First-principles data

triclinic K2Ag2Cd2SeS3 (P1, #1) by optB88-vdW (remark: doubtful: the cell and its end members may not have kept one structure) → mixing energy relative to KAgCdSe2 and KAgCdS2 in the P2/c structure 1.017 meV per atom
triclinic KAgCdSeS (P-1, #2) by PET-MAD-S 1.6+D3(BJ) (machine-learned potential) (remark: doubtful: the cell and its end members may not have kept one structure) → mixing energy relative to KAgCdSe2 and KAgCdS2 in the P2/c structure -0.685 meV per atom